DFT results

the gas-phase protolysis ScBr3 + CH3OH → Sc(CH3O)Br2 + HBr
functional: ωB97M-V//ωB97X-D3(BJ)
remark: this method missed its lab check on transition metals' reaction enthalpies
Gibbs free energy of the products relative to the reactants at 100 °C and 1 bar: 6.4 kJ mol⁻¹
Gibbs free energy of the products relative to the reactants at 200 °C and 1 bar: 6.9 kJ mol⁻¹
Gibbs free energy of the products relative to the reactants at 300 °C and 1 bar: 7.4 kJ mol⁻¹
Gibbs free energy of the products relative to the reactants at 400 °C and 1 bar: 7.8 kJ mol⁻¹